LiNa2PO4 (space group No. 7)
functional: r2SCAN's bands and phonons, by Fröhlich's formula
Fröhlich parameter max(αe, αh) with r²SCAN phonons: 11.2